When K2OsO2Br2Cl2 (space group Fmmm) is calculated with HSE06 (remark: doubtful: the cell and its end members may not have kept one structure), the mixing energy relative to K₂OsO₂Cl₄ and K₂OsO₂Br₄ in the I4/mmm structure is 1.728 meV/atom. We ran PBEsol on K2OsO2Br3Cl (space group Fmm2) (remark: doubtful: the cell and its end members may not have kept one structure) and found that its mixing energy relative to K₂OsO₂Cl₄ and K₂OsO₂Br₄ in the I4/mmm structure is 2.425 meV/atom. We ran MACE-MPA-0+D3(BJ) (machine-learned potential) on K₂OsO₂BrCl₃ (space group Fmm2, orthorhombic) (remark: doubtful: the cell and its end members may not have kept one structure) and found that its mixing energy relative to K₂OsO₂Cl₄ and K₂OsO₂Br₄ in the I4/mmm structure is 0.010 meV/atom.